First-principles data

We ran r²SCAN on Ti(SO3)(SO4) (P-3) and found that its computed least direct gap is 2.66 eV.